Computed values

At the HSE06 hybrid DFT level, the ordered CdTe₀.₅S₀.₅ (001) surface (I4̄2d, tetragonal) (terminated by a half-occupied layer of Cd, with TeS beneath, from the bulk band edges) shows a valence band maximum below the vacuum level of 5.73 eV. According to HSE06 hybrid DFT, the N(O)–F(O) complex in sinoite (Si₂N₂O) (remark: shallow levels aren't counted) has an upper limit of the stable charge-state range of 1 e. At the r2SCAN+rVV10 level, PdTi₂S₆ (P1̄, triclinic) shows a shortest S–S bond length of 2.10 Å, a closest Pd–S contact distance of 2.32 Å and a closest Ti–S contact distance of 2.40 Å. At the r2SCAN meta-GGA level, the CuGaTeS (111̄) surface (Cc, monoclinic) (Cu-terminated, with S beneath, from the bulk band edges) shows an E_vac − E_CBM of 4.21 eV. According to r2SCAN with HSE06 band edges, the Ca(Y) defect in xenotime YPO₄ (remark: further charges may be stable) has a zero-phonon energy for electron capture at a centre of charge 0 of 6.62 eV, a relaxation energy E_rel (electron capture, initial charge 0) of 1.22 eV, an average vibrational quantum for electron capture by a centre of charge 0 of 79 meV, a lower bound on the Huang–Rhys factor S for electron capture in charge state 0 of 15.4, a classical CC-diagram barrier to nonradiative electron trapping by a defect of charge 0 of 5.99 eV and an emission peak energy for radiative electron capture in charge state 0 of 5.40 eV. According to r2SCAN meta-GGA, the (001) surface of Sr2IrPd3Sn4 (P-4m2) (ending in Sr over Sn and, on the other side, ending in Pd over 2 Sn) has an average surface energy of 1.03 J/m^2 and a half the trace of the mean surface stress tensor (tensile positive) of -0.8 N/m. At the r2SCAN meta-GGA level, the MnCoAs (001) surface (Pnma, orthorhombic) (Mn-terminated, with As beneath) shows an atom-projected moment m of the Mn atoms closest to the surface of 4.08 μ_B and an atom-projected moment m of the Co atoms closest to the surface of 1.15 μ_B. According to r2SCAN+U, a random alloy of Lu0.5Y0.5VO3 (Pnma) has an average volume per atom of 11.1 Å^3/atom. At the r2SCAN with HSE06 band edges level, the V(N) defect in β-NaFeO2-type CdGeN₂ (lattice site 4a (0.11 0.16 0.42), host decomposition products as atomic reservoirs) (remark: further charges may be stable) shows a formation energy with the Fermi level at midgap of 1.23 eV. According to r2SCAN with HSE06 band edges, the F(O) defect in SrCa(CO₃)₂ (Pmc2₁, orthorhombic) (site multiplicity 2, Wyckoff letter b, coordinates 0.5, 0.15, 0.88) has a (+1/0) level relative to the valence band maximum of 3.60 eV, a (+1/0) level's depth below the conduction band minimum of 3.18 eV, a (0/-1) level relative to the valence band maximum of 3.91 eV and a (0/-1) level's depth below the conduction band minimum of 2.87 eV. At the r2SCAN meta-GGA level, the ZnFeSnO₄ (001) surface (Imma, orthorhombic) (Sn₂O₄-terminated, with Zn beneath) shows a vacuum work function of 3.94 eV. According to HSE06 hybrid DFT, the Sb(Sn) defect in MgBeSn₂As₄ (I4̄, tetragonal) (site multiplicity 2, Wyckoff letter b, coordinates 0, 0, 0.5) has a (+1/0) level relative to the valence band maximum of 1.26 eV and a (+1/0) level's depth below the conduction band minimum of 0.01 eV. According to r2SCAN meta-GGA, the (111) surface of Ba3Ga2N4 (Pnna) (ending in Ba over Ga and N) has a calculated surface bandgap E_g of 1.13 eV. At the r2SCAN meta-GGA level, a neutral P vacancy in ZrOsP (P-62m) (site 1a at 0 0 0, P-rich) shows a formation energy of 1.59 eV. At the r2SCAN meta-GGA level, the famatinite Cu₃SbS₄ (110) surface (I4̄2m, tetragonal) (terminated by a half-occupied layer of S, with CuSbS₂ beneath) shows a vacuum work function of 5.34 eV. At the r2SCAN+rVV10 with HSE06 band edges level, the Mg(Al) defect in SrAl₂Se₄ (Cccm, orthorhombic) shows a (0/-1) level relative to the valence band maximum of 0.78 eV and a (0/-1) level's depth below the conduction band minimum of 3.32 eV.